First-principles data

OsTlO3 [R-3], neutral Tl antisite on the Os site, 40-atom supercell by HSE06 -> net spin magnetization integrated over the cell 1 μ_B, largest local magnetic moment (spin contribution) 1.509 μ_B
wolframite NiWO4, In atom occupying a Ni lattice site, substituted fraction x = 1/4 by r2SCAN (remark: not the ground state) -> net spin magnetization integrated over the cell 5 μ_B, largest local magnetic moment (spin contribution) 1.600 μ_B
Na2MgIrO4 [P2/m], N atom occupying an O lattice site (6-fold site), doped with 12.5% nitrogen by HSE06 -> net spin magnetization integrated over the cell 3 μ_B, largest local magnetic moment (spin contribution) 0.759 μ_B
Ca3Y3AgS8 [R-3m], neutral missing Y atom, 30-atom supercell by r2SCAN -> net spin magnetization integrated over the cell 1 μ_B, largest local magnetic moment (spin contribution) 0.242 μ_B
Ca2MnO3 [P-3m1], Bi atom occupying a Mn lattice site, substituted fraction x = 1/4 by HSE06 (remark: doubtful) -> net spin magnetization integrated over the cell 14.02 μ_B
SrCoO2Br [Cmcm], Cl atom occupying a Br lattice site, substituted fraction x = 1/6 by HSE06 -> net spin magnetization integrated over the cell 12 μ_B, largest local magnetic moment (spin contribution) 1.812 μ_B
Ba2YInSe5 [P21], Bi atom occupying a Se lattice site (next to 1 Y), substituted fraction x = 1/20 by r2SCAN+D3(BJ)-ATM -> net spin magnetization integrated over the cell 1 μ_B, largest local magnetic moment (spin contribution) 0.406 μ_B
brannerite-type UTi2O6, Bi atom occupying a Ti lattice site, substituted fraction x = 1/8 by HSE06 -> net spin magnetization integrated over the cell 7 μ_B, largest local magnetic moment (spin contribution) 1.624 μ_B
ordered Na0.5Li0.5BeP [P-3m1], Al atom occupying a Be lattice site, substituted fraction x = 1/8 by r2SCAN (remark: doubtful) -> net spin magnetization integrated over the cell 0.000 μ_B, largest local magnetic moment (spin contribution) 0.000 μ_B
CuGeO3, neutral missing O atom (site 2 of 3) in a sheet, 30-atom supercell by GAM (remark: not the ground state; doubtful: the moment doesn't fit the electron count, so bands are partly filled on this k-mesh) -> net spin magnetization integrated over the cell 4.665 μ_B, largest local magnetic moment (spin contribution) 0.543 μ_B
orthorhombic SrZrO3 [Pnma], Bi atom occupying a Zr lattice site, substituted fraction x = 1/8 by HSE06 (remark: doubtful) -> net spin magnetization integrated over the cell 0.500 μ_B, largest local magnetic moment (spin contribution) 0.090 μ_B
alpha-cristobalite GeO2, Pd atom occupying a Ge lattice site, substituted fraction x = 1/8 by PBEsol -> net spin magnetization integrated over the cell 2 μ_B, largest local magnetic moment (spin contribution) 0.691 μ_B
SbTe [P-3m1], Fe atom occupying a Sb lattice site (site 2 of 3), substituted fraction x = 1/24 by r2SCAN (remark: doubtful: the moment doesn't fit the electron count, so bands are partly filled on this k-mesh) -> net spin magnetization integrated over the cell 3.786 μ_B, largest local magnetic moment (spin contribution) 3.408 μ_B
InAl2NP2 [I-4m2], neutral N vacancy, 30-atom cell by HSE06 (remark: doubtful) -> net spin magnetization integrated over the cell 0.480 μ_B, largest local magnetic moment (spin contribution) 0.015 μ_B
RhPt2ZnO6 [Cmmm], Pd substituting for Pt, 1 in 6 by PBEsol (remark: doubtful: the k-mesh, or the interpolation on it, may be too coarse) -> net spin magnetization integrated over the cell 1.374 μ_B, largest local magnetic moment (spin contribution) 0.299 μ_B
CsIO3 [Pmn21], N atom occupying an O lattice site (5-fold site), substituted fraction x = 1/18 by AK13 -> net spin magnetization integrated over the cell 1.001 μ_B, largest local magnetic moment (spin contribution) 0.601 μ_B
beta-Li3TaO4, Sn atom occupying a Ta lattice site, substituted fraction x = 1/4 by AM05+U -> net spin magnetization integrated over the cell 0.999 μ_B, largest local magnetic moment (spin contribution) 0.265 μ_B
fluorite-type PtAl2 [Fm-3m], Fe atom occupying a Pt lattice site, substituted fraction x = 1/16 by r2SCAN (remark: doubtful) -> net spin magnetization integrated over the cell 2.358 μ_B
RbLiCrO4 [P63], Pt atom occupying a Li lattice site, substituted fraction x = 1/6 by PBEsol -> net spin magnetization integrated over the cell 1 μ_B, largest local magnetic moment (spin contribution) 0.720 μ_B
SrCu2O3 [Cmmm], Mo substituting for Sr, 1 in 6 by PBEsol (remark: doubtful) -> net spin magnetization integrated over the cell 1.716 μ_B
Sr3Ga2As4 [C2/c], neutral missing As atom (site 2 of 2), 36-atom supercell by r2SCAN -> net spin magnetization integrated over the cell 1 μ_B, largest local magnetic moment (spin contribution) 0.124 μ_B
GaAl2B2N5 [Imm2], Zn atom occupying a Ga lattice site, substituted fraction x = 1/5 by AM05 (remark: doubtful: the moment doesn't fit the electron count, so bands are partly filled on this k-mesh) -> net spin magnetization integrated over the cell 0.776 μ_B, largest local magnetic moment (spin contribution) 0.230 μ_B
TiAl2Cl8 [C2/c], Nb atom occupying a Ti lattice site, substituted fraction x = 1/4 by r2SCAN+D3(BJ) -> net spin magnetization integrated over the cell 9 μ_B, largest local magnetic moment (spin contribution) 2.108 μ_B
BaSc2HfO6 [Pmc21], neutral missing Sc atom, 40-atom supercell by r2SCAN -> net spin magnetization integrated over the cell 3 μ_B, largest local magnetic moment (spin contribution) 0.777 μ_B
TiSn2Pt2Se10 [P3m1], Nb atom occupying a Pt lattice site (site 1 of 2), substituted fraction x = 1/6 by r2SCAN (remark: doubtful: the moment doesn't fit the electron count, so bands are partly filled on this k-mesh) -> net spin magnetization integrated over the cell 0.786 μ_B, largest local magnetic moment (spin contribution) 0.558 μ_B
K2Li2ThS4 [C2/m], Ca atom occupying a K lattice site, substituted fraction x = 1/8 by r2SCAN (remark: doubtful: the moment doesn't fit the electron count, so bands are partly filled on this k-mesh) -> net spin magnetization integrated over the cell 0.556 μ_B, largest local magnetic moment (spin contribution) 0.097 μ_B
Pd2CuIn [P4/mmm], Co substituting for Cu, 1 in 8 by PBEsol -> net spin magnetization integrated over the cell 1.768 μ_B, largest local magnetic moment (spin contribution) 1.693 μ_B
Li2TlI3 [P-4m2], neutral missing Tl atom, 48-atom supercell by r2SCAN+rVV10 -> net spin magnetization integrated over the cell 1 μ_B, largest local magnetic moment (spin contribution) 0.052 μ_B
sodalite-type Ca4Al6O13, H atom occupying an O lattice site (3-fold site), substituted fraction x = 1/26 by HSE06 (remark: doubtful) -> net spin magnetization integrated over the cell 0.000 μ_B, largest local magnetic moment (spin contribution) 0.000 μ_B
Ruddlesden-Popper SrGd2Al2O7, neutral missing Sr atom, 48-atom supercell by PBEsol -> net spin magnetization integrated over the cell 54 μ_B, largest local magnetic moment (spin contribution) 6.845 μ_B
CaAgSeCl [R-3m], Pb atom occupying an Ag lattice site, substituted fraction x = 1/8 by vdW-DF-cx -> net spin magnetization integrated over the cell 0.926 μ_B, largest local magnetic moment (spin contribution) 0.165 μ_B
Al4TeSe2S [P3m1], I substituting for S, 1 in 4 by LDA (remark: doubtful) -> net spin magnetization integrated over the cell 0.124 μ_B, largest local magnetic moment (spin contribution) 0.028 μ_B